Formula; Symmetry; Case; Method; Remark; Work function φ [eV]; experiment
hexagonal tantalum diboride; -; (10-11) slab, d_slab = 16.6 Å; DFT (r2SCAN); -; 4.41; TaB2 (P6/mmm): work function 4.09 eV (298 K)
TeSe; P212121; (010) slab, d_slab = 16.4 Å; MVS; doubtful; 5.16; -
Ca-Zn compound Ca3Zn; Pnma; (010) slab, d_slab = 9.9 Å; vdW-DF-cx; -; 1.40; -
La-Ag-Al compound La5Ag4Al; P4/mmm; (110) slab, d_slab = 10.6 Å; hybrid DFT (HSE06); -; 2.84; -